{"formula": "Cs12(HF)(SH)6(SeH)4Te", "sg": "Pm", "case": "(001) surface", "xc": "r²SCAN+rVV10", "surface energy per unit area [J/m^2]": 0.3}
{"formula": "tetragonal AgCuBeSiTe4(102) surface", "sg": "I-4", "xc": "r²SCAN+rVV10", "surface energy per unit area [J/m^2]": 0.5}